Crystal  System  Theory  Remark  Electron affinity (EA) [eV]
PbTaVS₆  free-standing 2D crystal  DFT-PBEsol  -  5.6
GeSSe  free-standing 2D crystal, uniaxial ΔL/L_0 = +1.2% along the in-plane direction orthogonal to a shortest lattice vector  PW91  doubtful  5.7
Bi₂Te₃  free-standing 2D crystal  PBE+D3  -  4.2
ordered Mo₀.₅W₀.₅S₂  free-standing 2D crystal, uniaxial ΔL/L_0 = +1.5% along the in-plane direction orthogonal to a shortest lattice vector  LAK  -  4.3